Simulation summary

With PET-MAD-S 1.6 (machine-learned potential), we obtain for InAl$_{3}$P$_{3}$Sb (#25) a lowest optical-branch frequency at the BZ center (negative for an imaginary mode) of 64.49 cm^-1.
With GGA-PBEsol, we obtain for Pt2NiSn (P4/mmm) a lowest optical-branch frequency at the BZ center (negative for an imaginary mode) of 77.25 cm^-1.
Calculations on Ru$_{3}$Ni$_{5}$ (#65) with MACE-MPA-0 (machine-learned potential) yield a lowest optical-branch frequency at the BZ center (negative for an imaginary mode) of 112.3 cm^-1.
With PET-OMAD-S (machine-learned potential), we obtain for LiNiO6I (P312) a lowest optical-branch frequency at the BZ center (negative for an imaginary mode) of 149.8 cm^-1.
With SevenNet-0 (machine-learned potential), we obtain for Zr$_{4}$HfSiN$_{2}$ (#187) a lowest optical-branch frequency at the BZ center (negative for an imaginary mode) of 39.55 cm^-1.
Calculations on WCu$_{2}$Zn (#123) with HSE yield a lowest optical-branch frequency at the BZ center (negative for an imaginary mode) of 111.4 cm^-1.
With GGA-PBEsol, we obtain for Zr$_{8}$W (#139) a lowest optical-branch frequency at the BZ center (negative for an imaginary mode) of -42.57 cm^-1.
Calculations on C$_{26}$H$_{10}$N$_{4}$ (#2) (pressure: 4 GPa) with rVV10 (remark: doubtful: the cell isn't fully relaxed) yield a lowest optical-branch frequency at the BZ center (negative for an imaginary mode) of 55.44 cm^-1.